Computed values

Crystal, Symmetry, Method, Result
La2FeSn4, Amm2, r²SCAN, largest spin moment within a sphere 2.65 μB
Fr4RhO4, "C2/m, monoclinic", r2SCAN+rVV10, largest spin moment within a sphere 1.32 μB
Cu(NO3)2, Pmn21, r²SCAN, largest spin moment within a sphere 0.66 μB; mean spin splitting in the top 1 eV of filled states 0.008 eV; mean spin splitting in the bottom 1 eV of empty states 0.00 eV; best other order less best altermagnet 0.2 meV per magnetic atom
BaMnS2, "P4/nmm, tetragonal", r2SCAN+rVV10, largest spin moment within a sphere 4.00 μB
Ti2CrPd9, "P4/mmm, tetragonal", r²SCAN, largest spin moment within a sphere 3.52 μB
CuMgF4, I4/mcm, r2SCAN+U, largest spin moment within a sphere 0.80 μB; best other order less best altermagnet -1.7 meV per magnetic atom
La2YCo2, "C2/c, monoclinic", r²SCAN, largest spin moment within a sphere 0.85 μB; mean spin splitting in the top 1 eV of filled states 0.066 eV; mean spin splitting in the bottom 1 eV of empty states 0.069 eV; best other order less best altermagnet -2.9 meV per magnetic atom
MoPt2-type CrNi2, Immm, r²SCAN, largest spin moment within a sphere 2.39 μB
Tl3AcPu2Se6, "C2/m, monoclinic", r2SCAN+rVV10, largest spin moment within a sphere 4.83 μB
Sc5TiZn4, "P4/mmm, tetragonal", r²SCAN, largest spin moment within a sphere 1.29 μB
RbBiMnI6, "P312, trigonal", r2SCAN+U+rVV10, largest spin moment within a sphere 4.63 μB
Zr4FeRh, "P4/mcc, tetragonal", r²SCAN, largest spin moment within a sphere 1.55 μB